Calculated properties

- BiHgBaRb in F-43m, cubic: DFT (PBEsol) orientationally averaged effective hole mass (harmonic average) 0.374 mₑ, Hill-averaged shear modulus G$_{H}$ 14.10 GPa, Young's modulus (Voigt–Reuss–Hill average) 35.15 GPa, elastic constant C$_{11}$ 37.19 GPa, elastic constant C$_{12}$ 16.02 GPa
- AuRbKBr$_{3}$Cl in Pm, monoclinic: SevenNet-l3i5 (machine-learned potential) (remark: without LO-TO splitting) highest-frequency Γ mode without LO–TO splitting 241 1/cm
- RbKMgH4 in I4mm, at 20 GPa: SCAN+rVV10 volume 11 A^3/atom
- Al$_{4}$Se$_{3}$S$_{3}$ in Cm, monoclinic, +0.5% uniaxial strain along [001]: PET-OMAD-S+D3(BJ) (machine-learned potential) lowest optical phonon frequency at Γ (imaginary shown as negative) 40.06 1/cm
- Cd$_{3}$Se$_{2}$Te in C222, orthorhombic: HSE06 hybrid DFT calculated E$_{gap}$ 1.4 eV
- Li$_{3}$SbS$_{4}$ in I-42m, tetragonal: r2SCAN meta-GGA calculated E$_{gap}$ 2.6 eV
- SnV$_{4}$N$_{2}$O in P-6m2, hexagonal, on the lattice of Ti4SnN2O: r2SCAN+rVV10 average DOS within approximately ±0.2 eV of the Fermi level 0.958 states/eV per atom
- Cu2AgAl3O6 in C2/m: DFT (PBEsol) effective mass of electrons 0.62 mₑ